First-principles data

Formula & Symmetry & Case & Theory & Result \\
\hline
TlAg$_{16}$Ga$_7$Al$_8$S$_{32}$ & I-4, No. 82 & - & r2SCANh & calculated energy gap 2.4 eV \\
Cs$_4$RhO$_5$ & I4, No. 79 & - & DFT (r2SCAN) & volume per atom 23 Å^3/atom \\
K$_3$I$_2$Br & P-3m1, No. 164 & (10-11)-oriented surface & DFT (r2SCAN) & specific surface energy 0.2 J/m² \\
anti-ThCr2Si2-type Gd$_2$BiO$_2$ & - & - & DFT (r2SCAN) & shear modulus 36 GPa; Young's modulus of elasticity 92 GPa \\
RbAgZrS$_3$ & Cmc2$_1$, No. 36 & - & DFT (r2SCAN) & volume per atom 25 Å^3/atom \\
Ag$_2$SeO$_4$ (silver selenate) & Fddd, No. 70 & gap: HSE06, wavelength: 589, thickness: 500 & DFT (r2SCAN) & calculated Kane energy E$_P$ of the lowest direct interband transition 0.00 eV \\
zircon-type LuVO4 & I41/amd & (100) surface & HSE06, as a correction to r2SCAN & EA (HSE06) 4.24 eV; ionization potential from the HSE06 hybrid functional 8.83 eV \\
Ba$_2$Ta$_2$O$_7$ & Cmcm, No. 63 & - & DD-r2SCANH with spin-orbit coupling & E$_g$^dir − E$_g$ (DD-r2SCANH) 0.00 eV \\